Simulation summary

| crystal | symmetry | system | theory | peak τ-scaled power factor σS²/τ at 300 K [×10¹⁰ W/(m K² s)] | peak τ-scaled power factor σS²/τ at 600 K [×10¹⁰ W/(m K² s)] | peak τ-scaled power factor σS²/τ at 900 K [×10¹⁰ W/(m K² s)] |
|---|---|---|---|---|---|---|
| YMgAl | P-62m | mobile electrons | HSE06 + spin-orbit coupling | 2.8 | 9.4 | 15 |